Computed values

* polar orthorhombic hafnium oxide (Pca2$_1$), tungsten-for-hafnium substitution (W$_\text{Hf}$), charge -3, spin 1/2, about C1 symmetry, nucleus: Hf with 7 O at 2.04 to 2.51 Å, 2.94 Å from the atom with the most spin: PBEsol on HSE06 geometries (remark: the electron may be partly the host's own) Voronoi atomic spin population ρ -0.005 electrons
* 4H-silicon carbide (P6$_3$mc), germanium-boron pair (Ge$_\text{Si}$–B$_\text{Si}$), 4H polytype, charge 0, spin 1/2, on the hexagonal site of Si and the hexagonal site of Si, about C1 symmetry, nucleus: Si with 4 C at 1.86 to 1.90 Å, 1.86 Å from the atom with the most spin: DD-PBE0 on HSE06 geometries Voronoi atomic spin population ρ 0.008 electrons
* diamond cubic silicon (Fd$\bar{3}$m), selenium-aluminum pair (Se$_\text{Si}$–Al$_\text{Si}$), charge 0, spin 1/2, about C3v symmetry, nucleus: Se with 3 Si at 2.50 to 2.51 Å and 1 Al at 2.55 Å, part of the defect, 2.5 Å from the atom with the most spin: r2SCAN on HSE06 geometries (remark: probably depends on the cell's size) Voronoi atomic spin population ρ 0.030 electrons
* ordered Hf$_{0.5}$Zr$_{0.5}$O$_2$ (Pc), carbon-aluminum pair (C$_\text{O}$–Al$_\text{Zr}$), polar orthorhombic phase, Hf and Zr in alternate (001) planes, charge 0, spin 1/2, on the O site with 1 Hf and 2 Zr at a mean 2.11 Å, about C1 symmetry, nucleus: Hf with 7 O at 2.03 to 2.84 Å and 1 C at 2.31 Å, 2.31 Å from the atom with the most spin: HSE06 Voronoi atomic spin population ρ -0.001 electrons, PAW-sphere s spin population of the atom -0.001 electrons, d-projected spin magnetization within the atom's PAW sphere -0.003 electrons